DFT results

Crystal & Space group & System & Functional & Remark & Result \\
\hline
Pd5Cu5B2 & F-43m & r2SCAN structure & LAK & - & ballistic conductance per area (across the (001) plane) 0.306 ×10¹⁵ S/m²; ballistic conductance per area (across the (110) plane) 0.328 ×10¹⁵ S/m²; ballistic conductance per area (across the (111) plane) 0.332 ×10¹⁵ S/m² \\
YPd$_{2}$Ge & Pnma & r2SCAN-relaxed structure, c < b < a & DFT (PBEsol) & - & ballistic conductance per area (across the (001) plane) 0.185 ×10¹⁵ S/m²; ballistic conductance per area (across the (100) plane) 0.230 ×10¹⁵ S/m²; ballistic conductance per area (across the (010) plane) 0.304 ×10¹⁵ S/m²; ballistic conductance per area (across the (110) plane) 0.259 ×10¹⁵ S/m²; ballistic conductance per area (across the (101) plane) 0.207 ×10¹⁵ S/m²; ballistic conductance per area (across the (011) plane) 0.232 ×10¹⁵ S/m² \\
Chevrel-phase YMo$_{6}$S$_{8}$ & R-3 & at the r2SCAN equilibrium geometry & r²SCAN + spin-orbit coupling & - & ballistic conductance per area (across the (0001) plane) 0.247 ×10¹⁵ S/m²; ballistic conductance per area (across the (10-10) plane) 0.0938 ×10¹⁵ S/m²; ballistic conductance per area (across the (11-20) plane) 0.0936 ×10¹⁵ S/m²; ballistic conductance per area (across the (10-11) plane) 0.162 ×10¹⁵ S/m² \\
LuGa$_{3}$ & Pm-3m & at the r2SCAN equilibrium geometry & r2SCAN meta-GGA & - & ballistic conductance per area (across the (001) plane) 0.822 ×10¹⁵ S/m²; ballistic conductance per area (across the (110) plane) 0.822 ×10¹⁵ S/m²; ballistic conductance per area (across the (111) plane) 0.807 ×10¹⁵ S/m² \\
HfNi$_{3}$ & R-3m & at the r2SCAN equilibrium geometry & r2SCAN meta-GGA & - & ballistic conductance per area (across the (0001) plane) 0.254 ×10¹⁵ S/m²; ballistic conductance per area (across the (10-10) plane) 0.149 ×10¹⁵ S/m²; ballistic conductance per area (across the (11-20) plane) 0.146 ×10¹⁵ S/m²; ballistic conductance per area (across the (10-11) plane) 0.155 ×10¹⁵ S/m² \\
AlB2-type yttrium disilicide & - & at the r2SCAN equilibrium geometry & LAK & the lattice has imaginary phonons at 295 K in one or more functionals & ballistic conductance per area (across the (0001) plane) 0.674 ×10¹⁵ S/m²; ballistic conductance per area (across the (10-10) plane) 1.02 ×10¹⁵ S/m²; ballistic conductance per area (across the (11-20) plane) 1.04 ×10¹⁵ S/m²; ballistic conductance per area (across the (10-11) plane) 0.896 ×10¹⁵ S/m² \\
D024 ZrPd3 & P63/mmc & r2SCAN structure & LAK & - & ballistic conductance per area (across the (0001) plane) 0.299 ×10¹⁵ S/m²; ballistic conductance per area (across the (10-10) plane) 0.212 ×10¹⁵ S/m²; ballistic conductance per area (across the (11-20) plane) 0.211 ×10¹⁵ S/m²; ballistic conductance per area (across the (10-11) plane) 0.223 ×10¹⁵ S/m² \\
ZrMo$_{2}$ Laves phase & - & at the r2SCAN equilibrium geometry & DFT (PBEsol) & - & ballistic conductance per area (across the (001) plane) 0.634 ×10¹⁵ S/m²; ballistic conductance per area (across the (110) plane) 0.639 ×10¹⁵ S/m²; ballistic conductance per area (across the (111) plane) 0.621 ×10¹⁵ S/m² \\
Heusler Cu$_{2}$ZrAl & Fm-3m & - & TASK & not checked against measurements & ballistic conductance per area (across the (001) plane) 0.564 ×10¹⁵ S/m²; ballistic conductance per area (across the (110) plane) 0.602 ×10¹⁵ S/m²; ballistic conductance per area (across the (111) plane) 0.641 ×10¹⁵ S/m²; ballistic conductance per area (mean over all planes) 0.607 ×10¹⁵ S/m² \\
NbCoSi & Pnma & relaxed using the r2SCAN functional, b the shortest axis and c the longest & r2SCAN meta-GGA & - & ballistic conductance per area (across the (111) plane) 0.177 ×10¹⁵ S/m² \\
BaNi$_{2}$Al$_{9}$ & P6/mmm & at the r2SCAN equilibrium geometry & LAK & - & ballistic conductance per area (across the (0001) plane) 0.424 ×10¹⁵ S/m²; ballistic conductance per area (across the (10-10) plane) 0.370 ×10¹⁵ S/m²; ballistic conductance per area (across the (11-20) plane) 0.371 ×10¹⁵ S/m²; ballistic conductance per area (across the (10-11) plane) 0.417 ×10¹⁵ S/m² \\
Li7Pb2 & P-3m1 & r2SCAN structure & LAK & - & ballistic conductance per area (across the (0001) plane) 0.234 ×10¹⁵ S/m²; ballistic conductance per area (across the (10-10) plane) 0.351 ×10¹⁵ S/m²; ballistic conductance per area (across the (11-20) plane) 0.346 ×10¹⁵ S/m²; ballistic conductance per area (across the (10-11) plane) 0.332 ×10¹⁵ S/m² \\
Pd$_{5}$AgP & P4/mmm & - & DFT (PBEsol) & not checked against measurements & ballistic conductance per area (across the (001) plane) 0.597 ×10¹⁵ S/m²; ballistic conductance per area (across the (100) plane) 0.630 ×10¹⁵ S/m²; ballistic conductance per area (across the (110) plane) 0.660 ×10¹⁵ S/m²; ballistic conductance per area (across the (101) plane) 0.632 ×10¹⁵ S/m²; ballistic conductance per area (across the (111) plane) 0.642 ×10¹⁵ S/m²; ballistic conductance per area (mean over all planes) 0.627 ×10¹⁵ S/m² \\
Re$_{3}$N & P-6m2 & at the r2SCAN equilibrium geometry & DFT (PBEsol) & - & ballistic conductance per area (across the (0001) plane) 0.995 ×10¹⁵ S/m²; ballistic conductance per area (across the (10-10) plane) 0.732 ×10¹⁵ S/m²; ballistic conductance per area (across the (11-20) plane) 0.742 ×10¹⁵ S/m²; ballistic conductance per area (across the (10-11) plane) 0.823 ×10¹⁵ S/m² \\
rock-salt niobium carbide & Fm-3m & - & LAK & not checked against measurements & ballistic conductance per area (across the (001) plane) 0.919 ×10¹⁵ S/m²; ballistic conductance per area (across the (110) plane) 1.05 ×10¹⁵ S/m²; ballistic conductance per area (across the (111) plane) 1.11 ×10¹⁵ S/m²; ballistic conductance per area (mean over all planes) 1.05 ×10¹⁵ S/m² \\
ZrCuGa & P6$_{3}$/mmc & - & TASK & not checked against measurements; the lattice has imaginary phonons at 295 K in one or more functionals & ballistic conductance per area (across the (0001) plane) 0.703 ×10¹⁵ S/m²; ballistic conductance per area (across the (10-10) plane) 0.622 ×10¹⁵ S/m²; ballistic conductance per area (across the (11-20) plane) 0.641 ×10¹⁵ S/m²; ballistic conductance per area (across the (10-11) plane) 0.692 ×10¹⁵ S/m²; ballistic conductance per area (mean over all planes) 0.694 ×10¹⁵ S/m² \\
LuNiAl2 & Cmcm & r2SCAN structure, axes a < c < b & LAK & - & ballistic conductance per area (across the (001) plane) 0.332 ×10¹⁵ S/m²; ballistic conductance per area (across the (100) plane) 0.551 ×10¹⁵ S/m²; ballistic conductance per area (across the (010) plane) 0.372 ×10¹⁵ S/m²; ballistic conductance per area (across the (110) plane) 0.546 ×10¹⁵ S/m²; ballistic conductance per area (across the (101) plane) 0.504 ×10¹⁵ S/m²; ballistic conductance per area (across the (011) plane) 0.385 ×10¹⁵ S/m² \\
AgCdSb & F-43m & at the r2SCAN equilibrium geometry & r²SCAN + spin-orbit coupling & without dispersion, so weakly bound layers or chains may lie too far apart & ballistic conductance per area (across the (001) plane) 0.355 ×10¹⁵ S/m²; ballistic conductance per area (across the (110) plane) 0.384 ×10¹⁵ S/m²; ballistic conductance per area (across the (111) plane) 0.395 ×10¹⁵ S/m² \\
4H-Ag & P63/mmc & - & r2SCAN meta-GGA & not checked against measurements & ballistic conductance per area (across the (0001) plane) 0.851 ×10¹⁵ S/m²; ballistic conductance per area (across the (10-10) plane) 0.856 ×10¹⁵ S/m²; ballistic conductance per area (across the (11-20) plane) 0.911 ×10¹⁵ S/m²; ballistic conductance per area (across the (10-11) plane) 0.859 ×10¹⁵ S/m²; ballistic conductance per area (mean over all planes) 0.872 ×10¹⁵ S/m² \\
LuB$_{2}$C & Pbam & at the r2SCAN equilibrium geometry, lattice constants ordered c < a < b & HSE06 hybrid DFT & - & ballistic conductance per area (across the (001) plane) 0.522 ×10¹⁵ S/m²; ballistic conductance per area (across the (100) plane) 0.351 ×10¹⁵ S/m²; ballistic conductance per area (across the (010) plane) 0.301 ×10¹⁵ S/m²; ballistic conductance per area (across the (110) plane) 0.361 ×10¹⁵ S/m²; ballistic conductance per area (across the (101) plane) 0.486 ×10¹⁵ S/m²; ballistic conductance per area (across the (011) plane) 0.479 ×10¹⁵ S/m² \\
mercury (Hg) & P6/mmm & at the r2SCAN equilibrium geometry & r2SCAN meta-GGA & the lattice has imaginary phonons at 295 K in one or more functionals & ballistic conductance per area (across the (0001) plane) 0.205 ×10¹⁵ S/m²; ballistic conductance per area (across the (10-10) plane) 0.259 ×10¹⁵ S/m²; ballistic conductance per area (across the (11-20) plane) 0.260 ×10¹⁵ S/m²; ballistic conductance per area (across the (10-11) plane) 0.225 ×10¹⁵ S/m² \\
V$_{2}$CAs & P6$_{3}$/mmc & at the r2SCAN equilibrium geometry & r2SCAN meta-GGA & - & ballistic conductance per area (across the (0001) plane) 0.776 ×10¹⁵ S/m²; ballistic conductance per area (across the (10-10) plane) 0.595 ×10¹⁵ S/m²; ballistic conductance per area (across the (11-20) plane) 0.594 ×10¹⁵ S/m²; ballistic conductance per area (across the (10-11) plane) 0.603 ×10¹⁵ S/m² \\
CaPd$_{2}$As$_{2}$ & I4/mmm & at the r2SCAN equilibrium geometry & DFT (PBEsol) & - & ballistic conductance per area (across the (001) plane) 0.645 ×10¹⁵ S/m²; ballistic conductance per area (across the (100) plane) 0.456 ×10¹⁵ S/m²; ballistic conductance per area (across the (110) plane) 0.464 ×10¹⁵ S/m²; ballistic conductance per area (across the (101) plane) 0.488 ×10¹⁵ S/m²; ballistic conductance per area (across the (111) plane) 0.476 ×10¹⁵ S/m² \\
Nb$_{3}$Rh & Pm-3n & at the r2SCAN equilibrium geometry & r2SCAN meta-GGA & - & ballistic conductance per area (across the (001) plane) 0.486 ×10¹⁵ S/m²; ballistic conductance per area (across the (110) plane) 0.501 ×10¹⁵ S/m²; ballistic conductance per area (across the (111) plane) 0.525 ×10¹⁵ S/m² \\
ZrNiGa & P-62m & - & DFT (PBEsol) & not checked against measurements; the lattice has imaginary phonons at 295 K in one or more functionals & ballistic conductance per area (across the (0001) plane) 0.577 ×10¹⁵ S/m²; ballistic conductance per area (across the (10-10) plane) 0.106 ×10¹⁵ S/m²; ballistic conductance per area (across the (11-20) plane) 0.107 ×10¹⁵ S/m²; ballistic conductance per area (across the (10-11) plane) 0.499 ×10¹⁵ S/m²; ballistic conductance per area (mean over all planes) 0.308 ×10¹⁵ S/m² \\
lutetium dodecaboride (LuB$_{12}$) & Fm-3m & at the r2SCAN equilibrium geometry & HSE06 hybrid DFT & - & ballistic conductance per area (across the (001) plane) 0.364 ×10¹⁵ S/m²; ballistic conductance per area (across the (110) plane) 0.414 ×10¹⁵ S/m²; ballistic conductance per area (across the (111) plane) 0.423 ×10¹⁵ S/m² \\
CaBe$_{2}$Ge$_{2}$ & P4/nmm & at the r2SCAN equilibrium geometry & LAK & - & ballistic conductance per area (across the (001) plane) 0.118 ×10¹⁵ S/m²; ballistic conductance per area (across the (100) plane) 0.456 ×10¹⁵ S/m²; ballistic conductance per area (across the (110) plane) 0.407 ×10¹⁵ S/m²; ballistic conductance per area (across the (101) plane) 0.423 ×10¹⁵ S/m²; ballistic conductance per area (across the (111) plane) 0.393 ×10¹⁵ S/m² \\
Nb$_{3}$Te$_{4}$ & P6$_{3}$/m & at the r2SCAN equilibrium geometry & DFT (PBEsol) & without dispersion, so weakly bound layers or chains may lie too far apart & ballistic conductance per area (across the (0001) plane) 0.295 ×10¹⁵ S/m²; ballistic conductance per area (across the (10-10) plane) 0.0600 ×10¹⁵ S/m²; ballistic conductance per area (across the (11-20) plane) 0.0587 ×10¹⁵ S/m²; ballistic conductance per area (across the (10-11) plane) 0.275 ×10¹⁵ S/m² \\
Nb$_{3}$Au$_{2}$ & I4/mmm & at the r2SCAN equilibrium geometry & r2SCAN meta-GGA & - & ballistic conductance per area (across the (001) plane) 0.479 ×10¹⁵ S/m²; ballistic conductance per area (across the (100) plane) 0.669 ×10¹⁵ S/m²; ballistic conductance per area (across the (110) plane) 0.660 ×10¹⁵ S/m²; ballistic conductance per area (across the (101) plane) 0.662 ×10¹⁵ S/m²; ballistic conductance per area (across the (111) plane) 0.658 ×10¹⁵ S/m² \\
SrMg & Pm-3m & at the r2SCAN equilibrium geometry & r²SCAN + spin-orbit coupling & - & ballistic conductance per area (across the (001) plane) 0.470 ×10¹⁵ S/m²; ballistic conductance per area (across the (110) plane) 0.535 ×10¹⁵ S/m²; ballistic conductance per area (across the (111) plane) 0.567 ×10¹⁵ S/m² \\
tetragonal Mo2B & I4/mcm & r2SCAN structure & LAK & the lattice has imaginary phonons at 295 K in one or more functionals & ballistic conductance per area (across the (001) plane) 0.994 ×10¹⁵ S/m²; ballistic conductance per area (across the (100) plane) 0.847 ×10¹⁵ S/m²; ballistic conductance per area (across the (110) plane) 0.892 ×10¹⁵ S/m²; ballistic conductance per area (across the (101) plane) 0.948 ×10¹⁵ S/m²; ballistic conductance per area (across the (111) plane) 0.945 ×10¹⁵ S/m² \\
Li$_{2}$Ca & Fd-3m & at the r2SCAN equilibrium geometry & HSE06 hybrid DFT & - & ballistic conductance per area (across the (001) plane) 0.697 ×10¹⁵ S/m²; ballistic conductance per area (across the (110) plane) 0.698 ×10¹⁵ S/m²; ballistic conductance per area (across the (111) plane) 0.685 ×10¹⁵ S/m² \\